{"compound": "one H substituting for O in amorphous In-Ga-Zn oxide (In:Ga:Zn = 3:1:2)", "system": "mean value over the sites", "method": "HSE06 + transition-state theory with r2SCAN prefactors", "remark": "a learned potential made the glass; not checked against measurements; in r2SCAN it would probably ionise first at some sites", "log10 of the lowest-barrier hop's rate per second (charge +1, H moves among the metals, at 100 °C)": -7.9, "log10 of the lowest-barrier hop's rate per second (charge +1, H moves among the metals, at 250 °C)": -2.0, "log10 of the lowest-barrier hop's rate per second (charge +1, H moves among the metals, at 400 °C)": 1.2}
{"compound": "tetragonal (P42/nmc) HfO2 with La on 6.25% of the cation sites and compensating vacancies on 1.56% of the O sites, with the dopants filling adjacent cation planes in turn, normal to the polar phase's b axis", "system": "stress-free, Hf30La2O63 cell", "method": "LDA", "remark": "not checked against measurements; the tetragonal cell is distorted, and is tetragonal only on average", "mean optical permittivity": 5.17}
{"compound": "InP", "system": "Mg–P defect pair (Mg_{In}–P_{In}), charge +1, Cs symmetry, local vibrational mode: the 7th highest of 12 found about its light atoms, mostly of atoms other than the defect's P and Mg, in a phonon gap", "method": "r2SCAN", "remark": "further local modes may be missing", "share of the mode's kinetic energy (on a P 2.27 Å from the defect's P, the highest in share of 3 such)": 0.33, "share of the mode's kinetic energy (on a P 2.27 Å from the defect's P, the 2nd highest in share of 3 such)": 0.28, "share of the mode's kinetic energy (on a P 2.27 Å from the defect's P, the 3rd highest in share of 3 such)": 0.25, "share of the mode's kinetic energy (on a P 2.23 Å from the defect's P)": 0.04}
{"compound": "amorphous GeSe2", "system": "reaction Se-Se + HBr → Se-Br + H-Se of one molecule with one Se-Se bond, at one 2.34 Å bond picked for a low transition state and for a low product, with the attacked Se bonded to 1 Se and 1 Ge, and the leaving Se to 1 Se and 1 Ge at an angle of 101° to the bond, with the molecule beside it, before it reacts", "method": "r2SCAN+rVV10", "remark": "a learned potential made the glass", "distance from the attacked Se to the leaving Se [Å]": 2.35, "distance from the attacked Se to the molecule's Br [Å]": 3.65, "distance from the molecule's Br to the transferred H [Å]": 1.48, "distance from the leaving Se to the transferred H [Å]": 5.19}
{"compound": "GaN(10-10) (one NH2 per top Ga, one H per top N) after HF adsorption of 2.0 nm⁻²", "system": "0.99 nm² surface cell", "method": "RPBE//r2SCAN+rVV10", "shift of the vacuum level from the unmodified surface (against the potential deep in the slab) [eV]": 0.24}
{"compound": "monoclinic (P21/c) ZrO2 with Y on 3.12% of the cation sites, Gd on 3.12% of the cation sites and compensating vacancies on 1.56% of the O sites", "system": "stress-free, one quasi-random Zr30YGdO63 cell", "method": "PBEsol", "remark": "not checked against measurements", "mean optical permittivity": 5.20}
{"compound": "adsorbate-free Pt(111) surface", "system": "ordered monolayer of the carboxylic acid C5H10O2 (R-COOH → RCOO* + ½ H2, R = butyl), Γ = 3.75 molecules nm⁻², 1/cell", "method": "rev-vdW-DF2", "remark": "not checked against measurements", "reaction energy per molecule (from the uncoated surface and the gas, negative if favourable) [eV]": -0.57, "reaction energy per area (from the uncoated surface and the gas, negative if favourable) [eV/nm²]": -2.1, "work function of the uncoated surface [eV]": 5.99}
{"compound": "clean Si-Co-Si trilayer-terminated CoSi2(111)", "system": "surface Si atom (bonded to 3 Co, and to N of the adsorbate; 0.1 Å above the adsorbate-free surface's top heavy atom) beside intact adsorbed SiH3(NMe2), θ = 0.91 nm⁻²", "method": "PBEsol ΔSCF on r2SCAN+rVV10 geometries", "remark": "its lab check passed, but had no case like this; at best metastable, as a reacted form is lower", "core-level Si 2p3/2 binding energy (from the Fermi level, calibrated to one measured line) [eV]": 99.58, "core-level Si 2p3/2 binding-energy shift (relative to the substrate's own line) [eV]": 0.01}
{"compound": "Si", "system": "In–Se defect pair (In_{Si}–Se_{Si}), most stable configuration of each charge state", "method": "HSE06", "relaxation volume (charge +1, Fermi level at the valence band top) [Å³]": 16.0, "relaxation volume (charge +1, Fermi level at the conduction band bottom) [Å³]": 13.2, "slope of the formation energy with tensile biaxial strain in the (001) plane (charge +1, Fermi level at the valence band top) [meV/%]": -123, "slope of the formation energy with tensile strain under uniaxial stress along [110] (charge +1, Fermi level at the valence band top, minimum over orientations) [meV/%]": -62, "slope of the formation energy with tensile strain under uniaxial stress along [110] (charge +1, Fermi level at the valence band top, maximum over orientations) [meV/%]": -53}
{"compound": "tetragonal MoSi2(110)/graphene-bilayer coincidence interface with Cu replacing Mo", "system": "Mo-site substitution (most compressed site), one solute atom every 0.71 nm², 4:13 lattice match of surface cells, rotated 13.9°, graphene under 2.1% and 1.8% strain", "method": "r2SCAN+rVV10", "remark": "not checked against measurements; an idealized interface, with no sites tried inside the graphene", "segregation energy from a substitutional site in bulk MoSi2 (negative if bound) [eV]": -0.22}
{"compound": "amorphous gallium zinc oxide with an atomic Ga:Zn ratio of 2:1", "system": "O atom (of a hydroxyl; neighbours Ga at 1.93 Å (which has 4 O), Ga at 2.15 Å (6 O); H at 0.966 Å; 0.97 Å from the defect) at interstitial H (charge -1; as a hydroxyl; nearest metals Ga at 2.5 Å, Ga at 2.7 Å, Ga at 3.1 Å, Ga at 3.3 Å and Ga at 3.3 Å)", "method": "HSE06 on r2SCAN geometries", "remark": "such values missed their lab check; a learned potential made the glass; metals trap two of the electrons; includes a lasting rearrangement of the glass; the sign means little, as η is near 1", "quadrupole coupling C_Q of ¹⁷O [MHz]": -6.83, "field-gradient asymmetry η": 0.90}
{"compound": "MoCl4 + PH3 → Mo(PH2)Cl3 + HCl (gas-phase protonolysis)", "method": "ωB97M-V//ωB97X-D3(BJ)", "Eckart tunneling factor at the highest transition state (100 °C)": 2, "Eckart tunneling factor at the highest transition state (200 °C)": 1.5, "Eckart tunneling factor at the highest transition state (300 °C)": 1.3, "Eckart tunneling factor at the highest transition state (400 °C)": 1.2}
{"compound": "3C-SiC", "space_group": "F-43m", "system": "B on Si's site next to B on Si's site, 3C polytype, charge -1, spin 1/2, about Cs symmetry, nucleus: B with 3 C at 1.65 to 1.66 Å, part of the defect, 2.48 Å from the atom with the most spin", "method": "PBEsol on HSE06 geometries", "isotropic ¹¹B hyperfine coupling a [MHz]": 2.68, "axial ¹¹B hyperfine coupling b (A∥ = a + 2b) [MHz]": 3.54, "quadrupole coupling eQVzz/h of ¹¹B [MHz]": 3.37, "net spin on the atom (in its Voronoi cell) [electrons]": 0.054}
{"compound": "amorphous phase of In-Ga-Zn-O with 2:1:3 cation stoichiometry", "system": "In atom (bonded to 5 O; 3.74 Å from the defect) at interstitial H (charge +1; as a hydroxyl; nearest metals Zn at 2.2 Å, Zn at 2.4 Å, Zn at 2.4 Å, Zn at 2.5 Å and Zn at 3.2 Å)", "method": "r2SCAN", "remark": "such values missed their lab check, which had only other elements; a learned potential made the glass; includes a lasting rearrangement of the glass", "quadrupole coupling C_Q of ¹¹⁵In [MHz]": 213, "field-gradient asymmetry η": 0.45}
{"compound": "HfF4 (100) surface", "system": "ligand transfer F* + SiCl4 → Cl* + SiFCl3, which hands Cl to a top Hf atom (originally bonded to 6 F; already with 2 Cl in place of as many F), 1.52 nm² surface cell", "method": "transition-state theory on HSE06-D3(BJ)//r2SCAN+rVV10", "remark": "r2SCAN+rVV10 missed its lab check on barriers", "log10 of the rate of crossing the barrier in s⁻¹ (from the gas at 1 Torr, per free site, 150 °C)": -12.3, "log10 of the rate of crossing the barrier in s⁻¹ (from the gas at 1 Torr, per free site, 250 °C)": -9.9, "log10 of the rate of crossing the barrier in s⁻¹ (from the gas at 1 Torr, per free site, 350 °C)": -8.3, "log10 of the rate constant of crossing the barrier in s⁻¹ (from the adsorbed state, 150 °C)": -5.9, "log10 of the rate constant of crossing the barrier in s⁻¹ (from the adsorbed state, 250 °C)": -2.7, "log10 of the rate constant of crossing the barrier in s⁻¹ (from the adsorbed state, 350 °C)": -0.6}
{"compound": "second transition state of Ge-O bond breaking during aqueous etching of GeO2 with HF (modeled by the Ge(OGeH3)2(OH)-OGeH3 cluster)", "system": "3 further explicit waters, etchant at 1 mol/L, associative path; at this point: H transfer", "method": "B3LYP-D4/C-PCM", "Ge-O distance (bond to the leaving group) [Å]": 1.840, "magnitude of the imaginary frequency [cm-1]": 418}
{"compound": "the reaction Ni(iPr-dad)2(g) + 2 H2(g) → Ni(s) + 4 C2H4(g) + 4 HCN(g) + 4 CH4(g)", "system": "iPr-dad: 1,4-diisopropyl-1,4-diazabutadiene", "method": "optB88-vdW//rev-vdW-DF2", "remark": "this method missed its lab check, putting depositions too far uphill", "electronic reaction energy [eV]": 6.24, "reaction free energy with each gas at 1 bar (200 °C) [eV]": -1.60, "reaction free energy with each gas at 1 bar (300 °C) [eV]": -3.10, "reaction free energy with each gas at 1 bar (400 °C) [eV]": -4.59}
{"compound": "RuSi", "space_group": "Pm-3m", "system": "In migration by the vacancy mechanism, on Si's site, paired with a vacancy of Si, rich limits set by the pure elements or spontaneous vacancies, ignoring other compounds", "method": "PBEsol on r2SCAN geometries", "remark": "the same calculation in r2SCAN missed its lab check; diffusion in real samples may be far faster", "activation energy of diffusion with equilibrium vacancies (Ru-rich) [eV]": 2.23, "activation energy of diffusion with equilibrium vacancies (Si-rich) [eV]": 3.15}
{"compound": "the reaction CuI* → Cu* + I* on Al/Cu-terminated θ-CuAl2(101)", "method": "RPBE//rev-vdW-DF2", "activation barrier from the adsorbed reactant [eV]": 0.03, "energy of the transition state relative to the gas-phase reactant [eV]": -2.52}
{"compound": "bare TiN(100)", "system": "one impact of a neutral 25 eV Ar atom, incident along the normal, on a line that passes 1.08 Å from N at the top and 1.12 Å from Ti 0.2 Å below the top, slab at 0 K, depths below the host's highest atom, negative above it", "method": "r2SCAN molecular dynamics", "remark": "one trajectory, not a mean", "kinetic energy of the slab (at 38.5 fs) [eV]": 10.40, "kinetic energy of the slab (at 65.5 fs) [eV]": 6.61, "kinetic energy of the slab (at 88 fs) [eV]": 5.58, "kinetic energy of the slab (at 107.6 fs) [eV]": 7.70, "kinetic energy of the slab (at 140.7 fs) [eV]": 10.62, "kinetic energy of the slab (at 158.7 fs) [eV]": 10.27}
{"compound": "Ru", "space_group": "P63/mmc", "system": "free-standing 0.68 nm thick (11-20) film, 5 atomic layers, with 5 Cl atoms/nm² adsorbed in an ordered layer on the top face, 300 K, current along [1-100]", "method": "RPBE on rescaled r2SCAN geometries", "remark": "not checked against measurements; functionals differ widely on its moments", "ballistic conductance per width (Fermi level shifted by -0.2 eV) [G₀/nm]": 5.75, "ballistic conductance per width (Fermi level shifted by -0.1 eV) [G₀/nm]": 6.01, "ballistic conductance per width (Fermi level shifted by +0.1 eV) [G₀/nm]": 5.77, "ballistic conductance per width (Fermi level shifted by +0.2 eV) [G₀/nm]": 5.66}
{"compound": "amorphous indium gallium oxide with an atomic In:Ga ratio of 3:1", "system": "O atom (bonded to 4 In; 2.80 Å from the defect) at an O vacancy holding two H (charge 0; as two H on metals; the missing O was bonded to 4 In; nearest metals In at 2.2 Å, In at 2.2 Å, In at 2.2 Å, In at 2.4 Å and In at 3.7 Å)", "method": "r2SCAN", "remark": "such values missed their lab check; a learned potential made the glass", "quadrupole coupling C_Q of ¹⁷O [MHz]": -2.42, "field-gradient asymmetry η": 0.53}
{"compound": "bare Ta(110) slab", "system": "surface Ta atom (bonded to 10 Ta, and to Si of the adsorbate; level with the adsorbate-free surface's top heavy atom) beside the adsorbed product of the step SiH2Cl* → SiH2* + Cl* (earlier: SiH2Cl2 dissociates at its bond to Cl), θ = 0.81 nm⁻²", "method": "r2SCAN+rVV10", "remark": "the product may have lower forms", "shortest bond length Ta-Ta [Å]": 2.75, "longest bond length Ta-Ta [Å]": 3.33, "bond length Ta-Si (to the adsorbate) [Å]": 2.56}
{"compound": "an O vacancy near the interface of amorphous La2O3 on amorphous HfO2", "system": "4.9 Å into the amorphous La2O3 from interface 1, at a site bonded to 4 La", "method": "HISS", "remark": "one site in one model; the glass itself may hold the carrier; the same calculation in HSE06 missed its lab check", "transition level above valence band of amorphous La2O3 (0/-1) [eV]": 4.92, "transition level above valence band of amorphous La2O3 (-1/-2) [eV]": 5.11}